Computed values

Crystal	Case	Theory	Remark	C_Q(¹⁷O) [MHz]	Quadrupolar asymmetry
low-density a-InGaZnO4 model with ρ = 5.24 g·cm⁻³	O atom (bonded to 1 In and 3 Zn; 3.10 Å from the defect) at interstitial H (charge -1; as H on metal; nearest metals Zn at 1.6 Å, Zn at 1.7 Å, In at 3.3 Å, Zn at 3.4 Å and Zn at 3.4 Å)	r2SCAN	such values missed their lab check; a learned potential made the glass; usually not the lowest form at this charge	2.99	0.31